Calculated properties

When O-site Cl next to O-site Cl (Cl_O–Cl_O) in α-aluminum(III) oxide (ground-state structure at each charge state q) is calculated with HSE06 (remark: not checked against measurements), the (0/2+) charge transition level above the VBM is 7.10 eV, the d(ET − EV)/dp, +2/0 level is 21 meV/GPa and the rate of change with pressure of EC − ET for the (+2/0) level is 30 meV/GPa.
When planar-constrained hexagonal h-AlN with 37.5% of the cations replaced by Mg and 12.5% by W (relaxed lattice parameters and positions (zero stress), one Al₂₄Mg₁₈W₆N₄₈ SQS, no configurational averaging) is calculated with r²SCAN (remark: not checked against measurements), the cell parameter a is 3.428 Å and the lattice parameter c is 4.280 Å.
We ran r²SCAN on cleavage on the (11-20) plane of elemental bismuth (space group R3̄m, no. 166) (A7 lattice, split between adjacent planes of atoms spaced 2.27 Å apart) and found that its decohesion stress at 0.15 Å opening without atomic relaxation is 3.43 GPa, its decohesion stress at 0.3 Å opening without atomic relaxation is 5.72 GPa, its decohesion stress at 0.45 Å opening without atomic relaxation is 7.11 GPa, its decohesion stress at 0.6 Å opening without atomic relaxation is 7.78 GPa, its decohesion stress at 0.72 Å opening without atomic relaxation is 7.92 GPa and its decohesion stress at 0.8 Å opening without atomic relaxation is 7.88 GPa.
When an O atom (bonded to 2 In and 2 Zn; to 1 In and 3 Zn without the defect; 2.81 Å from the defect) at an O vacancy (charge 0; the missing O was bonded to 1 In and 2 Zn; nearest metals In at 1.3 Å, Zn at 1.7 Å, Zn at 2.7 Å, Zn at 2.8 Å and Zn at 3.2 Å) in amorphous multicomponent oxide with In, Ga and Zn cations in a mole ratio of 5:1:6 is calculated with r²SCAN (remark: not checked against measurements; a learned potential made the glass; includes a lasting rearrangement of the glass; with the core hole its sign may differ), the O 1s BE shift (initial state only) vs. mean O BE of the defect-free film is 0.16 eV and the ΔEB(O 1s, initial state) with respect to the same site in the defect-free cell is 0.23 eV.
When Rh on Ti's site in tetragonal SrTiO3 (space group I4/mcm) (charge 0, spin 1/2, about C1 symmetry, nucleus: Rh with 6 O at 1.93 to 2.01 Å, part of the defect and with the most spin) is calculated with r2SCAN on HSE06 geometries (remark: some of the distortion may be the host's own), the spin density integrated over the atom's Voronoi cell is 0.603 electrons.
When Sn-site Ni (Ni_Sn) in tetragonal rutile tin(IV) oxide (charge +1, spin 1/2, about C2v symmetry, nucleus: Sn with 6 O at 2.05 to 2.09 Å, 3.63 Å from the atom with the most spin, mean of 2 alike) is calculated with HSE06, the spin density integrated over the atom's Voronoi cell is -0.001 electrons and the PAW-sphere s spin population of the atom is -0.001 electrons.
When a Zr atom (in C7H12NOZr; bonded to O, N and 5 C, and to 3 O of the surface) of the adsorbed product of the step O-Zr(C5H5)(NMe2)2* + H2O → O-Zr(C5H5)(NMe2)(OH)* + HNMe2 (earlier: ZrCp(NMe2)3 binds at O-H and loses NMe2 as HNMe2) on hydroxylated h-La₂O₃(0001) with 10.0 OH nm⁻² (adsorption density 0.83 nm⁻²) is calculated with r2SCAN on r2SCAN+rVV10 geometries (remark: one of several forms of this termination; the surface is metastable, as it has a lower form; the product may have lower forms; a little less sure, as it converged slowly), the Q_Bader of Zr (final state, incl. core-hole charge) is 2.46 e and the increase in the adsorbate's Bader electron population with the core hole (an overestimate of the charge transfer) is 0.41.
We ran r2SCAN-D4/SMD//B3LYP-D4 on the cleavage of the Sn–O bond by H₃PO₄ in water for the Sn(OH)₃-OSn(OH)₃ cluster model of SnO₂ (1 M etchant, 2 more waters treated explicitly, bond from the metal to the incoming group forms first) (remark: this method missed its lab check; the change with temperature is unreliable; rough, as its top isn't a saddle; the metal has fewer neighbors than in many solids, so may react far more easily than its film; the metal may hold too few waters; ωB97M-V's barriers on metals are below measured ones; forms with a further bridge, which can be much lower, were left out) and found that its log10(k_Eyring/s⁻¹) per bond at 80 °C with 1 mol/L etchant is 5.1 and its log10(k_Eyring/s⁻¹) per bond at 160 °C with 1 mol/L etchant is 6.6.
When Ga-site Be next to Ga-site Zn (Be_Ga–Zn_Ga) in wurtzite gallium mononitride (total magnetization (μB): 0 for q = 0, 1 for q = -1) is calculated with DD-r2SCAN (remark: one charge is never the lowest (negative U)), the configuration-coordinate difference ΔQ between the q = 0 and q = -1 equilibrium geometries is 5.24 amu^½ Å and the peak atomic displacement for the 0/-1 charge-state pair is 0.71 Å.
When the post-reactive complex for WOF₄ + Si₂Cl₆ → WO(SiCl₃)F₃ + SiCl₃F (silylation, gas phase) (S = 0) is calculated with ωB97X-D3(BJ), the S − S(separated reactants) at 298 K and 1 bar is -150.1 J/(mol K) and the Σq_Hirshfeld (atoms of reactant 1) is -0.14 e.
When an Ta atom dissolved interstitially in amorphous Ru₄₆W₂₈N₂₆ (seeded in the largest open-volume sites and relaxed, site-averaged) is calculated with r²SCAN (remark: not checked against measurements; a learned potential made the glass; the glass settled further at some sites), the E_sol (ref. bulk Ta) is -0.95 eV.
When the gas-phase dissociation ScCl2(OtBu) → ScCl2 + OtBu is calculated with r2SCAN-D4//ωB97X-D3(BJ) (remark: not checked against measurements), the 0 K bond dissociation energy is 5.12 eV.